1. CaLaAsSe [R3m]: PET-OMAD-S (machine-learned potential) formation energy per atom -1.7 eV/atom
2. tetragonal LaIrGe [#109]: PBEsol ρ_0 × λ (∥ c) 37.35 10⁻¹⁶ Ω m²
3. orthorhombic ZrV2CN2 [#44], constrained to the ZrNb2CN2 lattice: r2SCAN+rVV10 density of states within about 0.2 eV of the Fermi energy 0.707 states/eV per atom
4. monoclinic ordered Hf0.5Zr0.5S1.5Se0.5 [#6]: LDA hole effective mass m_h* harmonically averaged over directions 0.504 mₑ, VRH shear modulus G 30.90 GPa, aggregate Young's modulus Y (VRH) 74.95 GPa, Voigt-Reuss-Hill Poisson ratio ν_VRH 0.213
5. monoclinic Pb6S5Se [#12]: r²SCAN (remark: without LO-TO splitting) ω_max(Γ) 222 cm-1
6. ZrMoS4 [Cm]: rVV10 (remark: without LO-TO splitting) ω_max(Γ) 368 cm-1
7. tetragonal Zn2PdNi [#123]: PET-OMat-S (machine-learned potential) (remark: without LO-TO splitting) ω_max(Γ) 232 cm-1
8. rhombohedral ordered Ga0.8Al0.2P0.2As0.8 [#160], -2.25% equibiaxial strain in (0001), other strain components zero: PET-OMat-S+D3(BJ) (machine-learned potential) softest optical mode frequency at q = 0 (negative if unstable) 40.12 cm-1
9. rhombohedral In2B2PSb3 [#160]: HSE06 calculated band gap E_g 0.0 eV
10. orthorhombic ordered Hf0.5Ti0.5B2 [#47]: HSE06 softest optical mode frequency at q = 0 (negative if unstable) 240.5 cm-1
11. monoclinic copper scandium oxide [#12]: PET-OMAD-S (machine-learned potential) Debye temperature (elastic) 382.1 K
12. cubic Mo3Co [#223]: EAM (force field) (remark: without LO-TO splitting) ω_max(Γ) 355 cm-1
13. orthorhombic CrRh [#51]: MS-B86bl density of states within about 0.2 eV of the Fermi energy 1.008 states/eV per atom, avg. Fermi velocity v_F 3.538 10⁵ m/s
14. hexagonal CuSnBi [#186]: r²SCAN volume per atom 25 Å3/atom
15. rhombohedral HgGeF6 [#148]: vdW-DF2 volume per atom 14 Å3/atom
16. cubic PSN [#225]: HSE06 volume per atom 13 Å3/atom